Simulation summary

Mg₂ScZn [F4̄3m] by vdW-DF3-opt2 => D(E) averaged from about 0.2 eV below to about 0.2 eV above EF 0.455 states/eV per atom, average Fermi velocity 5.735 10⁵ m/s